thermal ALD of RuAl on Al-terminated RuAl(100) from Ru(EtCp)2, then AlH3(N(CH3)3), doses: 10 Pa for 2 s then 100 Pa for 10 s, with 5 s purges by a mean-field microkinetic model on optB88-vdW//rev-vdW-DF2 (worse than guessing on published processes) (remark: this model missed its lab check; depends on steps whose barriers are unknown; the model has no sink for the precursor's carbon, so any that stays limits growth; the cycles deposit an excess of the co-reactant's metal; the co-reactant alone keeps depositing its own metal) → net growth per cycle (GPC) of Al at 200 °C 6.5 atoms/nm², net growth per cycle (GPC) of Ru at 200 °C 0.00 atoms/nm², net growth per cycle (GPC) of Al at 300 °C 1300 atoms/nm², net growth per cycle (GPC) of Ru at 300 °C 0.00 atoms/nm², net growth per cycle (GPC) of Al at 400 °C 66000 atoms/nm², net growth per cycle (GPC) of Ru at 400 °C 0.011 atoms/nm²
thermal-mode ALD of RhAl, step 1 Rh(CH$_2$CHCH$_2$)$_3$, step 2 Al(CH$_3$)$_3$, step 3 H$_2$, on the RhAl(110) growth surface with both Al and Rh in the terminating layer, doses: 10 Pa for 2 s then 100 Pa for 10 s then 100 Pa for 10 s, with 5 s purges by a mean-field microkinetic model on r2SCAN+rVV10//rev-vdW-DF2 (worse than guessing on published processes) (remark: this model missed its lab check; the model has no sink for the precursor's carbon, so any that stays limits growth; self-limited growth, off the film's composition) → net growth per cycle (GPC) of Al at 200 °C 0.66 atoms/nm², net growth per cycle (GPC) of Rh at 200 °C 2.0 atoms/nm²